First-principles data

W$_2$MoCo$_2$Ni$_7$ (No. 12), -3% (010) biaxial strain
functional: GGA-PBEsol
density of states within about 0.4 eV of the Fermi level: 1.014 states/eV per atom
energy relative to the unstrained cell: 27.13 meV/atom
mean in-plane stress, positive in tension: -11.22 GPa

Ir2Pd2CoNi3Si4 (Fmm2), +0.75% shear strain between [010] and [100]
functional: HSE
density of states within about 0.4 eV of the Fermi level: 0.318 states/eV per atom
energy relative to the unstrained cell: 0.237 meV/atom
shear stress: 0.823 GPa

Ti$_4$GeN$_2$ (No. 63), +3% [100] uniaxial strain
functional: GGA-PBEsol
density of states within about 0.4 eV of the Fermi level: 0.469 states/eV per atom

Ge8SiC7 (P3m1), at 2 GPa
functional: GFN1-xTB (tight binding)
density of states within about 0.4 eV of the Fermi level: 0.245 states/eV per atom

Y$_2$SbTe (No. 227)
functional: OFR2
density of states within about 0.4 eV of the Fermi level: 0.413 states/eV per atom

CoAu$_2$Ni$_3$Si$_6$ (No. 99)
functional: vdW-DF2
density of states within about 0.4 eV of the Fermi level: 0.416 states/eV per atom

HfTiIn4Al6 (I-42m)
functional: r²SCAN+D3(BJ)-ATM
density of states within about 0.4 eV of the Fermi level: 0.453 states/eV per atom

ZrNbMo$_2$Cr$_4$C$_4$ (No. 107), pressure: 7.5 GPa
functional: HSE
density of states within about 0.4 eV of the Fermi level: 0.447 states/eV per atom

MnFe$_6$Ge$_6$ (No. 191), -1% [11$\bar{2}$0] uniaxial strain
functional: r²SCAN
density of states within about 0.4 eV of the Fermi level: 0.446 states/eV per atom
spin polarisation near the Fermi level: -22.43 %
largest spin moment on one atom: 3.936 μB
energy relative to the unstrained cell: 1.054 meV/atom
uniaxial stress, positive in tension: -2.355 GPa

W (No. 139)
functional: HSE
density of states within about 0.4 eV of the Fermi level: 0.495 states/eV per atom

Mo₃ReS₆Te₂ (Cm), at 6 GPa
functional: rev-vdW-DF2
density of states within about 0.4 eV of the Fermi level: 0.256 states/eV per atom

RuAuNi$_4$Si$_6$ (No. 25)
functional: GGA-PBEsol
density of states within about 0.4 eV of the Fermi level: 0.296 states/eV per atom
shear modulus (Hill average): 79.91 GPa
Young's modulus (Hill average): 209.3 GPa
Poisson's ratio (Hill average): 0.310
longitudinal speed of sound in a polycrystal: 6.081 km/s
transverse speed of sound in a polycrystal: 3.193 km/s

ZrTi$_5$S$_8$ (No. 65)
functional: OFR2
density of states within about 0.4 eV of the Fermi level: 0.704 states/eV per atom

CoPtO$_4$ (No. 109), ferromagnetic (001) planes stacked antiferromagnetically
functional: r²SCAN
remark: doubtful
density of states within about 0.4 eV of the Fermi level: 0.594 states/eV per atom
largest spin moment on one atom: 0.002 μB
energy relative to the ferromagnetic start: 22.67 meV per Co atom
spin polarisation near the Fermi level: -46.90 %

HfTiNi (No. 62)
functional: LDA
remark: doubtful: the average over energy may be far from the value at the Fermi level itself, and can even change the other way
density of states within about 0.4 eV of the Fermi level: 0.971 states/eV per atom

Ti$_6$C$_5$O (No. 12)
functional: mBEEF
density of states within about 0.4 eV of the Fermi level: 0.261 states/eV per atom

Zn$_2$SbV$_3$O$_8$ (No. 166)
functional: rev-vdW-DF2
remark: not the ground state
density of states within about 0.4 eV of the Fermi level: 0.419 states/eV per atom
spin polarisation near the Fermi level: 78.87 %
largest spin moment on one atom: 1.871 μB

PdAgB$_2$F$_8$ (No. 164)
functional: optB88-vdW
density of states within about 0.4 eV of the Fermi level: 0.604 states/eV per atom

In4Ga2N5As (P3m1)
functional: r²SCAN+rVV10
density of states within about 0.4 eV of the Fermi level: 0.154 states/eV per atom

Mn$_2$PtNi$_9$ (No. 123)
functional: v2-sregTM
density of states within about 0.4 eV of the Fermi level: 1.020 states/eV per atom
spin polarisation near the Fermi level: -26.96 %
largest spin moment on one atom: 3.352 μB

TaS$_2$ (No. 187)
functional: r²SCAN+D3(BJ)
density of states within about 0.4 eV of the Fermi level: 0.615 states/eV per atom

BaY2Se3 (P-3m1), C2/m order
functional: LDA
density of states within about 0.4 eV of the Fermi level: 0.451 states/eV per atom

Ba$_2$FeF$_6$ (No. 139), ferromagnetic
functional: vdW-DF-cx
density of states within about 0.4 eV of the Fermi level: 0.371 states/eV per atom
spin polarisation near the Fermi level: -100 %
largest spin moment on one atom: 3.620 μB
expt.: Ba2FeF6 (I4/mmm): ordered moment 3.46 μB (for Fe, 4.2 K)

Ag$_3$Ge (No. 59)
functional: BEEF-vdW
density of states within about 0.4 eV of the Fermi level: 0.272 states/eV per atom

PdAg$_3$Au$_3$In$_5$ (No. 156)
functional: LDA
density of states within about 0.4 eV of the Fermi level: 0.388 states/eV per atom

DyCuPb (No. 93)
functional: HISS
remark: doubtful: the cells may be in different spin or electronic states, so their differences needn't come from the stated change
density of states within about 0.4 eV of the Fermi level: 0.460 states/eV per atom
spin polarisation near the Fermi level: 13.69 %
largest spin moment on one atom: 5.184 μB

FeBiO$_4$ (No. 109)
functional: GGA-PBEsol
remark: doubtful: two programs disagree under PBEsol
density of states within about 0.4 eV of the Fermi level: 0.244 states/eV per atom
spin polarisation near the Fermi level: -41.81 %

Ba$_2$SrRu$_3$O$_9$ (No. 166), pressure: 3 GPa
functional: LDA
density of states within about 0.4 eV of the Fermi level: 0.590 states/eV per atom

Cu$_2$HgSnSe$_2$Te$_2$ (No. 1), P1-ordered, unlike-pair fraction 50%
functional: GGA-PBEsol
density of states within about 0.4 eV of the Fermi level: 0.309 states/eV per atom
energy relative to the C2 order: 37.95 meV/atom

Ti3MoCo2Si2Ge (Imm2)
functional: HSE12
density of states within about 0.4 eV of the Fermi level: 0.295 states/eV per atom

Nb₂SSeTe₂ (P3m1), P3m1 order with 27% unlike pairs
functional: HSE06+D3(BJ)
density of states within about 0.4 eV of the Fermi level: 0.584 states/eV per atom

AgCu$_2$O$_4$ (No. 10)
functional: GGA-PBEsol
density of states within about 0.4 eV of the Fermi level: 0.426 states/eV per atom
energy relative to the P-1 order with 67% unlike pairs: 28.07 meV/atom